Computed values

crystal	space group	method	long-wavelength index of refraction	clamped-ion dielectric permittivity ε(∞)	refractive index at 589 nm	optical anisotropy Δn in the long-wavelength limit	birefringence at 589 nm	Abbe number Vd
HfGa2BaCl8	P2/m	r²SCAN+rVV10 shifted to the HSE06 gap	1.93	3.72	2.00	0.131	0.175	17